Simulation summary

## CuAu-I-type AsGa2Sb, (001) plane strained biaxially by +1%
PET-OMat-S (machine-learned potential) results
lowest optical phonon at the zone centre (negative if imaginary): 63.83 cm⁻¹

## wurtzite GeSi, (0001)-plane biaxial strain: -2.4%, cell clamped out of plane
PET-OMat-S (machine-learned potential) results
lowest optical phonon at the zone centre (negative if imaginary): 68.69 cm⁻¹

## tetragonal NbRu2Ta (P4mm)
GGA-PBEsol results
lowest optical phonon at the zone centre (negative if imaginary): 26.66 cm⁻¹

## orthorhombic SiTi (Cmmm)
DFT-LDA results
lowest optical phonon at the zone centre (negative if imaginary): 136.5 cm⁻¹

## tetragonal IrRh (P4/mmm)
PET-OMAD-S (machine-learned potential) results
lowest optical phonon at the zone centre (negative if imaginary): 177.7 cm⁻¹

## TiPtSi (F-43m), -2.4% biaxial strain in the (001) plane
GGA-PBE results
lowest optical phonon at the zone centre (negative if imaginary): 253.8 cm⁻¹
mean electronic relative permittivity: 18.29
long-wavelength refractive index (mean over directions): 4.277

## cubic Cs4S4Se (P-43m)
PBEsol+D3(BJ) results
lowest optical phonon at the zone centre (negative if imaginary): 27.06 cm⁻¹

## tetragonal C5GeSi4 (I-4m2)
GFN1-xTB (tight binding) results
lowest optical phonon at the zone centre (negative if imaginary): 162.3 cm⁻¹

## orthorhombic Ag2PbTe4Zr (Cmm2)
SevenNet-l3i5 (machine-learned potential) results
lowest optical phonon at the zone centre (negative if imaginary): 27.53 cm⁻¹

## BaCO3 (R3m)
MACE-MPA-0 (machine-learned potential) results
lowest optical phonon at the zone centre (negative if imaginary): 121.5 cm⁻¹

## cubic O3W (Pm-3m), -1.5% strain along [110], no Poisson relaxation
GGA-PBEsol results
remark: doubtful
lowest optical phonon at the zone centre (negative if imaginary): -308.0 cm⁻¹

## orthorhombic BaO6SrTi2 (Amm2)
SevenNet-l3i5+D3(BJ) (machine-learned potential) results
lowest optical phonon at the zone centre (negative if imaginary): -46.94 cm⁻¹

## trigonal Li2N2Th (P-3), at p = 3 GPa
r²SCAN results
lowest optical phonon at the zone centre (negative if imaginary): 24.41 cm⁻¹
mean electronic relative permittivity: 6.327
long-wavelength refractive index (mean over directions): 2.515
birefringence (extraordinary less ordinary index): -0.372

## tetragonal AsHMg2 (P4/mmm)
GGA-PBE results
lowest optical phonon at the zone centre (negative if imaginary): 106.3 cm⁻¹

## rhombohedral CoFeNi2 (R3m)
MACE-MPA-0 (machine-learned potential) results
lowest optical phonon at the zone centre (negative if imaginary): 97.20 cm⁻¹

## hexagonal H2Pd2Th (P6/mmm), in the ThNi2H2 lattice
r²SCAN results
lowest optical phonon at the zone centre (negative if imaginary): -26.10 cm⁻¹

## monoclinic CdGeO4Zn2 (Pm)
MACE-MPA-0 (machine-learned potential) results
lowest optical phonon at the zone centre (negative if imaginary): 53.64 cm⁻¹

## Sn6TeS2Se3 (Cm)
PET-OMAD-S (machine-learned potential) results
lowest optical phonon at the zone centre (negative if imaginary): 27.34 cm⁻¹

## tetragonal Si3Sn (P-4m2), uniaxially strained by +1.5% along [110]
revPBE results
lowest optical phonon at the zone centre (negative if imaginary): 101.8 cm⁻¹

## θ-Al2O3
GGA-PBEsol results
lowest optical phonon at the zone centre (negative if imaginary): 187.2 cm⁻¹
mean electronic relative permittivity: 3.191
expt.: Al2O3 (R-3c): electronic permittivity = 3.1 (single crystal, 300 K)

## NaScBi2Sb2 (Amm2)
PET-MAD-S 1.6 (machine-learned potential) results
lowest optical phonon at the zone centre (negative if imaginary): 22.82 cm⁻¹

## rutile HfO2 (P42/mnm)
PET-OMAD-S (machine-learned potential) results
lowest optical phonon at the zone centre (negative if imaginary): 31.37 cm⁻¹

## orthorhombic Si4VW3 (Pmm2)
PET-OMAD-S (machine-learned potential) results
lowest optical phonon at the zone centre (negative if imaginary): 86.12 cm⁻¹

## 2H-WSe2 (P63/mmc), -0.8% uniaxial strain along [1-100]
PBE+D3(BJ) results
lowest optical phonon at the zone centre (negative if imaginary): 26.76 cm⁻¹